Q: What does HSE06 hybrid DFT give for H_i near the Si₃N₄/Al₀.₂₅Ga₀.₇₅N interfaces (polar faces of Al₀.₂₅Ga₀.₇₅N) (1.2 Å into the Al0.25Ga0.75N from interface 1, the metal face, (0001), of Al0.25Ga0.75N against Si3N4, bonded to 1 N at charge +1, bonded to 2 Al + 1 Ga at charge -1) (remark: one site in one model; a metastable level; the H stays a proton, with its electrons on the stack's own atoms; its depth differs with its charge; this method missed its lab check)?
A: The thermodynamic charge transition level ε(0/-1) referenced to the Al₀.₂₅Ga₀.₇₅N valence band maximum is 2.36 eV, the (0/-1) charge transition level below the CBM of Al₀.₂₅Ga₀.₇₅N is 1.36 eV, the E(0/-1) − EV, with EV of amorphous Si₃N₄ is 1.61 eV and the (0/-1) charge transition level below the CBM of amorphous Si₃N₄ is 2.83 eV.